According to DFT-PBE, the (111) surface of CoCu2 (Fm-3m) (9.6 Å film) (remark: doubtful: the cells may differ in a second way, such as a distortion that only some of them made, so their differences needn't come from the stated change) has an E_vac − E_F of 4.24 eV.